Simulation summary

Ag4Bi3InSb4 (Pm), in the unit cell of Ag4InSn3Sb4 by SG4 → density of states within about 0.4 eV of the Fermi level 0.408 states/eV per atom
AsBMg3O3 (P6_3/mmc) by GGA-PBEsol → formation energy -1.92 eV per atom
CuInSc (F-43m), in the unit cell of ScZnIn by GGA-PBEsol → phonon-limited resistivity at 300 K 53.4 μΩ cm
O4PbZn2 (Cmmm) by r2SCAN meta-GGA → volume 12.6 Å³ per atom